DFT results

WNb3C3 [R3m]
functional: MS0
density of states within about 0.2 eV of the Fermi level: 0.357 states/eV per atom

TaNiP [P-6m2]
functional: rSCAN
density of states within about 0.2 eV of the Fermi level: 0.156 states/eV per atom
mean Fermi velocity: 3.739 10⁵ m/s